Calculated properties

Formula & Symmetry & System & Theory & Remark & Result \\
\hline
α-cristobalite SiO2(101) slab with single (Q3) silanols at a coverage of 4.9 nm⁻² & - & C atom (in C7H9O3Ru; bonded to H, O and 2 C; one of 2 alike) of the adsorbed product of the step O-Ru(EtCp)* + O3 → O-Ru(EtCpO3)* (earlier: Ru(EtCp)(dmpd) binds at O-H and loses dmpd as Hdmpd; dmpd = 2,4-dimethylpentadienyl), at a coverage of 0.61/nm² & PBEsol ΔSCF on r²SCAN+rVV10 geometries & its lab check passed, but had no case like this; the product may have lower forms & BE(C 1s) relative to E_vac of the surface prior to adsorption (single-line experimental calibration) 291.88 eV \\
HfO2 & Pca21 & Zr on Hf's site next to interstitial O, charge -1, spin 1/2, about C1 symmetry, nucleus: O with 1 O at 2.00 Å and 4 Hf at 2.07 to 2.88 Å, part of the defect and with the most spin & HSE & this charge is never the stable one; the electron may be partly the host's own & isotropic hyperfine interaction with the oxygen-17 nucleus -65.2 MHz; uniaxial hyperfine constant b of the oxygen-17 nucleus (A∥ = a + 2b) -91.1 MHz; oxygen-17 quadrupole coupling constant (QCC) -8.36 MHz; EFG asymmetry parameter η 0.21; net spin within the atom's Voronoi cell 0.554 electrons; local s-channel spin population (PAW-sphere projection) 0.012 electrons \\